Calculations on the reaction SiH2Cl* + H* → SiH2* + HCl(g) (elimination from an adsorbed fragment; the group's Cl leaves with the other site's H, and its Si atom bonds to that site) at neighbouring atoms of two dimers in one row (Si-SiH2Cl and Si-H) on hydrogen-passivated (2×1) reconstruction of the silicon (001) surface, outside the reaction site (2.36 nm² cell) with r2SCAN+rVV10 yield a length of the newly formed Si-Si bond in the product of 2.41 Å.